Calculated properties

PET-MAD-S 1.6 (machine-learned potential) run on Ca2Cs2H2Cl3F [Fmmm, No. 69] finished: Debye temperature ΘD from the average sound velocity = 277.2 K
PET-OMat-S (machine-learned potential) run on Pt4Pd4Co [Cm, No. 8] finished: Debye temperature ΘD from the average sound velocity = 268.4 K
MACE-MPA-0 (machine-learned potential) run on AlGa2N2As [Imm2, No. 44] (remark: doubtful: it relaxed to a cell whose proportions differ from the given one's by over 8%) finished: Debye temperature ΘD from the average sound velocity = 397.9 K
PBEsol run on La2MgCa [P4/mmm, No. 123] finished: Debye temperature ΘD from the average sound velocity = 193.7 K
PET-OMat-S+D3(BJ) (machine-learned potential) run on CdZnHgSSe2 [P1, No. 1] finished: Debye temperature ΘD from the average sound velocity = 194.8 K
PBEsol run on RaPo3 [P4/mbm, No. 127] finished: Debye temperature ΘD from the average sound velocity = 141.1 K
Stillinger-Weber (force field) run on Zn3CdSTe3 [Amm2, No. 38] finished: Debye temperature ΘD from the average sound velocity = 235.6 K
SevenNet-l3i5 (machine-learned potential) run on V8Ga4BC3 [R3m] finished: Debye temperature ΘD from the average sound velocity = 413.1 K
r2SCAN run on Li3Au4 [Immm, No. 71] finished: Debye temperature ΘD from the average sound velocity = 200.2 K
PBEsol run on SnGe2N4 [Fd-3m, No. 227] finished: Debye temperature ΘD from the average sound velocity = 629.6 K
HSE06 run on Mg3CaF8 [Immm, No. 71] finished: Debye temperature ΘD from the average sound velocity = 526.9 K
PBEsol run on Au2Rb4O [C2/m, No. 12] finished: Debye temperature ΘD from the average sound velocity = 128.1 K
PET-OMat-S (machine-learned potential) run on InAlPSb [Cc] finished: Debye temperature ΘD from the average sound velocity = 283.0 K
PET-OMat-S (machine-learned potential) run on RuWNiCuAl4 [Fmm2] finished: Debye temperature ΘD from the average sound velocity = 422.6 K
PET-MAD-S 1.6+D3(BJ) (machine-learned potential) run on GaInSe2Te2 [P1, No. 1] finished: Debye temperature ΘD from the average sound velocity = 177.4 K
PBEsol run on Zr3Se4 [C2/m, No. 12] finished: Debye temperature ΘD from the average sound velocity = 272.2 K
PBEsol run on B2Al3N5 [Imm2] finished: Debye temperature ΘD from the average sound velocity = 1117 K
PBEsol run on Ag2SrS2 [P-3m1, No. 164] finished: Debye temperature ΘD from the average sound velocity = 258.9 K
PBEsol run on InCuPd2 [I4/mmm, No. 139] finished: Debye temperature ΘD from the average sound velocity = 301.0 K
r2SCAN run on Cd2BiSbO6 [R3] finished: Debye temperature ΘD from the average sound velocity = 326.4 K
PBEsol run on TaNbGe4 [C2/m] finished: Debye temperature ΘD from the average sound velocity = 468.3 K
PBEsol run on Al3InN2P2 [P3m1, No. 156] finished: Debye temperature ΘD from the average sound velocity = 465.6 K
PET-OMat-S (machine-learned potential) run on ReMn3Sr4Si4 [I-42m, No. 121] finished: Debye temperature ΘD from the average sound velocity = 289.5 K
PBEsol run on AuCsS2 [P4/mbm, No. 127] finished: Debye temperature ΘD from the average sound velocity = 161.7 K